DFT results

We ran PBE on W2Si3Ge (010) (Amm2, #38) (film thickness 6.9 Å) and found that its work function is 4.36 eV.
When ZrScBC2 (Cmcm, #63) is calculated with LAK, the density of states within about 0.4 eV of the Fermi level is 0.199 states/eV per atom.
When neutral antisite Al on the Sb sublattice (AlSb) in Al3As2Sb (I-4m2, #119) (54-atom supercell, referenced to the pure elements) is calculated with PBE+D3(BJ) (remark: doubtful: it includes the strain energy of another functional's geometry), the formation energy is 2.22 eV.
When the (100) surface plane of zirconium(IV) oxide (ZrO2) (P42/nmc, #137) (film thickness 9.0 Å) is calculated with PBEsol, the mean distance to the nearest neighbour is 2.047 Å, the distance between the film's outermost nuclei is 7.287 Å and the shortest distance between two atoms is 2.005 Å.
When substitutional F on the C site (FC) in tantalum(IV) carbide (TaC) (I4/mmm, #139) ((001)-oriented, in-plane biaxial strain of -2%, 1 of 16 sites doped) is calculated with LDA (remark: doubtful: the k-mesh, or the interpolation on it, may be too coarse), the density of states within about 0.4 eV of the Fermi level is 0.307 states/eV per atom.
When substitutional N on the O site (NO) (2-fold site) in Al2H3P3O9 (P63/m, #176) (substitution level 1/18) is calculated with SevenNet-0 (machine-learned potential), the substitution energy is 4.59 eV.
When substitutional Si on the Al site (SiAl) (site 1 of 3) in GaAl3O6 (R3, #146) (substitution level 1/12) is calculated with SevenNet-0+D3(BJ) (machine-learned potential), the substitution energy is 2.17 eV.
When AlInGa2S6 (R3, #146) is calculated with SCAN (remark: doubtful: it includes the strain energy of another functional's geometry), the formation energy is -0.77 eV/atom.
When MoOS (110) (F-43m, #216) (film thickness 7.8 Å) is calculated with PBE, the work function is 4.99 eV.
When O3-type sodium thiochromite (11-20) (R-3m, #166) (film thickness 5.3 Å) is calculated with r²SCAN+rVV10, the largest spin moment on one atom is 2.853 μB.
We ran PBE+D3(BJ) on a neutral Se monovacancy (VSe) (site 2 of 2) in Sr2SeS (P4/nmm, #129) (32-atom supercell, referenced to the pure elements) (remark: doubtful: it includes the strain energy of another functional's geometry) and found that its formation energy is 5.41 eV.
We ran vdW-DF-cx on a 2D sheet of Ge2TeSe (Pmc21, #26) (2-layer) (remark: doubtful: the cells may differ in a second way, such as a distortion that only some of them made, so their differences needn't come from the stated change) and found that its hole mass (harmonic mean over directions) is 0.190 m_e.
We ran GFN1-xTB (tight binding) on Ga2AlP2As (P3m1, #156) and found that its shear modulus (Hill average) is 30.86 GPa, its Young's modulus (Hill average) is 78.71 GPa, its elastic constant C11 is 105.8 GPa, its elastic constant C12 is 41.36 GPa, its elastic constant C13 is 29.52 GPa and its elastic constant C33 is 113.0 GPa.
We ran PET-OMat-S (machine-learned potential) on a neutral Se monovacancy (VSe) in GeSSe (P-3m1, #164) (54-atom supercell, referenced to the pure elements) (remark: doubtful: it includes the strain energy of another functional's geometry) and found that its formation energy is 0.05 eV.
When CdMnTe2 (11-20) (R3m, #160) (film thickness 4.6 Å) is calculated with PBE (remark: not the ground state), the largest spin moment on one atom is 4.303 μB.
When AlBN2 (010) (Pmc21, #26) (film thickness 5.0 Å) is calculated with PBEsol, the mean distance to the nearest neighbour is 1.638 Å, the distance between the film's outermost nuclei is 3.162 Å and the shortest distance between two atoms is 1.565 Å.